First-principles data

OH-terminated α-cristobalite SiO₂(101) with 4.9 single Si-OH groups per nm², band of the antisymmetric Si-C stretch of CH3 bonded to Si (mixed with the motion of the slab's own bonds; rock of CH3 bonded to Si; 2 modes per cell) at the reacting site before the step O-SiMe3* + MoO2Cl2 → O-MoO2Cl* + SiMe3Cl (earlier: SiMe3(NMe2) binds at O-H and loses NMe2 as HNMe2), computational cell 1.6 nm² in area / DFT (PBEsol) (remark: not checked against measurements; less sure, as it couples to atoms that were held; rough, from few k-points) / IIR per cell (in-plane, x + y): 260 km/mol